Computed values

formula  space group  case  theory  remark  surface energy γ [J m-2]
scandium sulfide Sc<sub>3</sub>S<sub>2</sub>  R-3c  (0001) surface plane, film thickness 8.8 Å  HSE06  doubtful: it includes the strain energy of another functional's geometry  1.3
Eu<sub>2</sub>PI  R-3m  (11-20) surface plane, film thickness 6.4 Å  PBEsol  -  0.8